Formula  System  Functional  Remark  Peak cross-section of the O K-edge absorption (1st of 3 peaks) [Mb]  Peak cross-section of the O K-edge absorption (2nd of 3 peaks) [Mb]  Peak cross-section of the O K-edge absorption (3rd of 3 peaks) [Mb]
InGaZnO$_4$ in the amorphous state  O atom (neighbours Ga at 1.97 Å (which has 4 O), Zn at 2.03 Å (5 O), In at 2.09 Å (5 O), In at 2.33 Å (4 O); 2.39 Å from the defect) at an O vacancy (charge 0; the missing O was bonded to 1 In, 2 Ga and 1 Zn; nearest metals In at 1.6 Å, Zn at 2.0 Å, Ga at 2.3 Å, Ga at 2.5 Å and Ga at 2.8 Å), 1 eV broadening, energy scale calibrated to ZnO's measured peak  LAK with a full core hole on r2SCAN geometries  not checked against measurements; a learned potential made the glass  1.10  0.52  0.62